Calculated properties

When La2PtAgGe2 in P-6m2, #187 is calculated with LAK (remark: doubtful: it includes the strain energy of another functional's geometry), the ΔH_f is -0.9 eV per atom.
When In2GaNAs2 in Imm2, #44 is calculated with LDA, the ΔH_f is -0.2 eV per atom.
We ran PBEsol on Ga3AlAsSb3 in R3m, #160 and found that its ΔH_f is -0.2 eV per atom.
When In2AlN3 in C2/c, #15 is calculated with LDA (remark: doubtful: it includes the strain energy of another functional's geometry), the ΔH_f is -0.4 eV per atom.